Simulation summary

Q: What does ωB97X-D3(BJ) give for gaseous ScCl2I (name: dichloroiodoscandium)?
A: The Hirshfeld charge q(Sc) is 0.62 e, the Hirshfeld partial charge on each chlorine atom is -0.23 e and the Hirshfeld charge q(I) is -0.16 e.

Q: What does ωB97X-D3(BJ) give for gaseous Sc(MeCp)2⁺ (singlet, cation of: bis(methylcyclopentadienyl)scandium)?
A: The Hirshfeld charge q(Sc) is 0.66 e and the Hirshfeld charge on each methylcyclopentadienyl ligand is 0.17 e.